We ran PBE0-D3(BJ)//ωB97X-D3(BJ) on the gas-phase dissociative ionization e⁻ + Sb(vinyl)Cl2 → Sb(vinyl)Cl⁺ + Cl + 2 e⁻ (remark: not checked against measurements) and found that its thermochemical threshold at 0 K is 11.11 eV.
When F⁺ fragment ion production via e⁻ + IrF$_3$ → IrF$_2$ + F⁺ + 2e⁻ in the gas phase is calculated with PBE0-D3(BJ)//ωB97X-D3(BJ) (remark: not checked against measurements), the thermochemical threshold at 0 K is 20.51 eV.
We ran ωB97M-V//ωB97X-D3(BJ) on the dipolar dissociation (DD) channel e⁻ + ReOF$_4$ → F⁻ + [ReOF$_3$]⁺ + e⁻ (gas phase) (remark: not checked against measurements) and found that its thermochemical threshold at 0 K is 11.04 eV.
We ran B2GP-PLYP-D3(BJ)//ωB97X-D3(BJ) on H⁺ fragment ion production via e⁻ + GaH$_2$F → GaHF + H⁺ + 2e⁻ in the gas phase (remark: not checked against measurements) and found that its thermochemical threshold at 0 K is 16.85 eV.
When the dipolar dissociation (DD) channel e⁻ + BCl$_2$(NH$_2$) → Cl⁻ + [BCl(NH$_2$)]⁺ + e⁻ (gas phase) is calculated with B2GP-PLYP-D3(BJ)//ωB97X-D3(BJ) (remark: not checked against measurements), the thermochemical threshold at 0 K is 8.40 eV.
We ran ωB97M-V//ωB97X-D3(BJ) on the gas-phase dissociative electron attachment e⁻ + SiMe2(iPr) → SiMe2 + iPr⁻ (remark: not checked against measurements) and found that its thermochemical threshold at 0 K is 2.52 eV.
When the gas-phase dissociative ionization e⁻ + SH(OEt) → S(OEt)⁺ + H + 2 e⁻ is calculated with PBE0-D3(BJ)//ωB97X-D3(BJ) (remark: not checked against measurements), the thermochemical threshold at 0 K is 11.74 eV.
When the dipolar dissociation (DD) channel e⁻ + BCl$_2$I → Cl⁻ + [BClI]⁺ + e⁻ (gas phase) is calculated with CCSD(T)//ωB97X-D3(BJ) (remark: not checked against measurements), the thermochemical threshold at 0 K is 8.45 eV.
We ran PBE0-D3(BJ)//ωB97X-D3(BJ) on the gas-phase dissociative ionization e⁻ + V(OiPr)3 → V(OiPr)2 + OiPr⁺ (rearranged) + 2 e⁻ (remark: not checked against measurements) and found that its thermochemical threshold at 0 K is 9.03 eV.
We ran B2GP-PLYP-D3(BJ)//ωB97X-D3(BJ) on the gas-phase dissociative ionization e⁻ + CF2=CFCH=CH2 → CH2CHCCF2 + F⁺ + 2 e⁻ (parent molecule: 1,1,2-trifluoro-1,3-butadiene) (remark: this method's mean absolute error is over its lab check's limit) and found that its thermochemical threshold at 0 K is 22.17 eV.
When the gas-phase dissociative electron attachment e⁻ + GaF → Ga⁻ + F is calculated with ωB97M-V//ωB97X-D3(BJ) (remark: not checked against measurements; an atom's spin-orbit lowering may be too small), the thermochemical threshold at 0 K is 5.79 eV.
When the gas-phase DI channel e⁻ + InH$_2$ → 2e⁻ + InH⁺ + H is calculated with ωB97M-V//ωB97X-D3(BJ) (remark: not checked against measurements), the thermochemical threshold at 0 K is 9.48 eV.
When the gas-phase dissociative ionization e⁻ + ScCl2(OMe) → ScCl2⁺ + OCH3 + 2 e⁻ is calculated with r2SCAN-D4//ωB97X-D3(BJ) (remark: not checked against measurements), the thermochemical threshold at 0 K is 11.92 eV.
When dissociative electron attachment to gas-phase CoOCl yielding O⁻ and CoCl is calculated with PBE0-D3(BJ)//ωB97X-D3(BJ) (remark: not checked against measurements), the thermochemical threshold at 0 K is 2.78 eV.
When the gas-phase dissociative electron attachment e⁻ + Hf(NMe2)(OMe) → Hf(NMe2) + OCH3⁻ is calculated with CCSD(T)//ωB97X-D3(BJ) (remark: not checked against measurements), the thermochemical threshold at 0 K is 3.74 eV.
When the gas-phase dissociative ionization e⁻ + Sn(tBu)(NMe2)2 → Sn(tBu)(NMe2) + NMe2⁺ + 2 e⁻ is calculated with B2GP-PLYP-D3(BJ)//ωB97X-D3(BJ) (remark: not checked against measurements; a ground state's spin is unsure; the ion is taken intact, though it has a lower isomer), the thermochemical threshold at 0 K is 9.98 eV.
When F⁺ fragment ion production via e⁻ + WF$_5$Cl → WF$_4$Cl + F⁺ + 2e⁻ in the gas phase is calculated with CCSD(T)//ωB97X-D3(BJ) (remark: not checked against measurements; some of this molecule's thresholds have a large triples correction), the thermochemical threshold at 0 K is 21.95 eV.
We ran B2GP-PLYP-D3(BJ)//ωB97X-D3(BJ) on the gas-phase dissociative ionization e⁻ + AsO2F → AsOF + O⁺ + 2 e⁻ (remark: not checked against measurements) and found that its thermochemical threshold at 0 K is 16.24 eV.
We ran r2SCAN-D4//ωB97X-D3(BJ) on the gas-phase ion-pair formation e⁻ + Ru(CO)2(CNMe) → Ru(CO)(CNMe)⁻ + CO⁺ + e⁻ (CNMe: methyl isocyanide) (remark: not checked against measurements) and found that its thermochemical threshold at 0 K is 14.72 eV.
We ran CCSD(T)//ωB97X-D3(BJ) on the gas-phase dissociative ionization e⁻ + GeCl3Br → GeCl2Br⁺ + Cl + 2 e⁻ (remark: not checked against measurements) and found that its thermochemical threshold at 0 K is 12.08 eV.
When the gas-phase dissociative ionization e⁻ + CrF5 → CrF4 + F⁺ + 2 e⁻ is calculated with PBE0-D3(BJ)//ωB97X-D3(BJ) (remark: not checked against measurements), the thermochemical threshold at 0 K is 18.57 eV.
When the gas-phase dissociative ionization e⁻ + RhCp(N2) → RhCp⁺ + N2 + 2 e⁻ is calculated with PBE0-D3(BJ)//ωB97X-D3(BJ) (remark: not checked against measurements; a ground state's spin is unsure), the thermochemical threshold at 0 K is 7.46 eV.
We ran r2SCAN-D4//ωB97X-D3(BJ) on the gas-phase dissociative ionization e⁻ + MgH(OiPr) → Mg(OiPr) + H⁺ + 2 e⁻ (remark: not checked against measurements) and found that its thermochemical threshold at 0 K is 16.42 eV.
When dissociative electron attachment to gas-phase FeS$_2$ yielding S⁻ and FeS is calculated with ωB97M-V//ωB97X-D3(BJ) (remark: not checked against measurements; a ground state's spin is unsure; spin-contaminated), the thermochemical threshold at 0 K is 0.81 eV.